Simulation summary

At the optB88-vdW//rev-vdW-DF2 level, the reaction Ru(acac)2(CO)2* + O* → Ru(CH3C(O)CHC(CH2)O)(acac)(CO)2* + OH* on Ru(10-15) (acac: acetylacetonate) (remark: the same calculation in rev-vdW-DF2 missed its lab check; a lower path, on which other bonds change too, may exist) shows a transition-state energy relative to the separately adsorbed reactants of 1.45 eV.

At the HSE06 hybrid DFT level, O on N's site next to interstitial H in wurtzite AlN in P63mc (charge +1, spin 1/2, about Cs symmetry, nucleus: Al with 3 N at 1.87 to 1.89 Å, 1 H at 1.96 Å and 1 O at 1.98 Å, 1.96 Å from the atom with the most spin, mean of 2 alike) (remark: this charge is never the stable one; the isotropic part lacks core polarization) shows a principal ²⁷Al hyperfine coupling of smallest magnitude of -23.0 MHz, a principal ²⁷Al hyperfine coupling of second-largest magnitude of -28.8 MHz and a largest-magnitude principal value of the ²⁷Al hyperfine tensor of -29.7 MHz.

According to r2SCAN meta-GGA, an O atom (bonded to 2 In and 2 Ga; 3.01 Å from the defect) at interstitial H (charge -1; as H on metal; nearest metals In at 1.7 Å, Ga at 2.4 Å, In at 2.6 Å, In at 3.1 Å and In at 3.2 Å) in InGaZnO$_4$ (amorphous) (remark: such values missed their lab check; a learned potential made the glass; usually not the lowest form at this charge) has a nuclear quadrupole coupling constant C_Q of ¹⁷O of 2.01 MHz and a quadrupole asymmetry parameter η of 0.20.

At the r2SCAN+rVV10 level, the reaction O-SiH2(NHtBu)* + H2O → O-SiH2(OH)* + tBuNH2 (co-reactant's ligand exchange; following O-H* + SiH2(NHtBu)2 → O-SiH2(NHtBu)* + tBuNH2; the grafted Si is bonded to one O of the surface) on OH-covered a-SiO$_2$ with 4.1 OH nm⁻² (slab model with a 1.45 nm² lateral cell) (remark: not checked against measurements; one patch of a glass that a learned potential made; the by-product is still bonded) shows an energy of the adsorbed products relative to the separated reactants, before desorption of -0.45 eV and a ΔE$_{des}$ of the gaseous product of 0.22 eV.